DFT results

## In7Ge3 [I-4m2]
r2SCAN results
density: 6.02 g/cm³
cohesive energy: 2.71 eV atom⁻¹
density of states at the Fermi level: 0.48 per eV per atom

## monoclinic La2ZnNiS6 [No. 7]
r2SCAN+rVV10 results
density: 4.65 g/cm³
decomposition energy (negative if stable): 86 meV per atom
cohesive energy: 4.87 eV atom⁻¹

## tetragonal Y2Cu3As4 [No. 129]
r2SCAN+rVV10 results
density: 6.88 g/cm³
decomposition energy (negative if stable): 58 meV per atom
cohesive energy: 4.49 eV atom⁻¹
density of states at the Fermi level: 0.26 per eV per atom

## triclinic Zn4HfN4 [No. 1]
r2SCAN results
atomic volume: 11.8 Å3/atom

## triclinic SbI2Cl7 [No. 2]
G₀W₀@r2SCAN (with r2SCAN's spin-orbit coupling added) results
theoretical min. direct gap (G0W0, incl. SOC): 2.82 eV
theoretical ΔEg (direct minus fundamental, SOC-corrected G0W0): 0.00 eV

## monoclinic ScSe2 [No. 12]
r2SCAN+rVV10 results
ΔHf: -1.59 eV atom⁻¹

## tetragonal Mn2Pd9Cd [No. 123]
r2SCAN results
net magnetization: 0.00 μ_B/atom

## trigonal Ta2WC3(01-12) [No. 164]
r2SCAN results
WF: 3.92 eV

## triclinic Zn2Nb2Te5 [No. 1]
r2SCAN+rVV10 results
maximum local magnetic moment: 1.06 μB
μ0M: 0.00 T
Fermi-level spin polarization magnitude: 2 %
energetic preference for ferromagnetism over the lowest-lying alternative ordering: -42 meV per magnetic atom

## trigonal CaLa2As2Te [No. 156]
G0W0 with spin-orbit coupling results
theoretical electronic band gap: 0.70 eV

## CmPS3 [P21/m]
r2SCAN results
remark: the magnetic order is undecided
maximum local magnetic moment: 6.77 μB
μ0M: 0.79 T
energetic preference for ferromagnetism over the lowest-lying alternative ordering: 0.0 meV per magnetic atom

## orthorhombic Cr2NbO6 [No. 43]
r2SCAN+U results
density: 5.19 g/cm³
decomposition energy (negative if stable): 19 meV per atom